r²SCAN on HSE06 geometries predicts that the (V_O + Sc_Zr) complex in m-ZrO2 (charge +2, spin 1/2, on the O site with 3 Zr at a mean 2.09 Å, about C1 symmetry, nucleus: O with 3 Zr at 2.05 to 2.22 Å, 2.59 Å from the atom with the most spin) (remark: in a test radical the isotropic part was over 25% off the all-electron value) has an isotropic part of the ¹⁷O hyperfine tensor of -21.6 MHz and a ¹⁷O anisotropic hfi parameter (A∥ − a)/2 of -17.3 MHz.